First-principles data

1. reduced-density amorphous InGaZnO4 (ρ = 5.53 g cm⁻³), O atom (bonded to 1 In, 2 Ga and 1 Zn; to 1 In, 1 Ga and 1 Zn without the defect; 3.44 Å from the defect) at interstitial H (charge -1; as a hydroxyl; nearest metals In at 2.6 Å, Ga at 2.6 Å, Ga at 3.1 Å, In at 3.3 Å and Ga at 3.4 Å): HSE06 on r2SCAN geometries (remark: such values missed their lab check; a learned potential made the glass; metals trap two of the electrons, and in HSE06 such forms are almost never as stable as charge +1) oxygen-17 quadrupolar coupling C_Q 2.67 MHz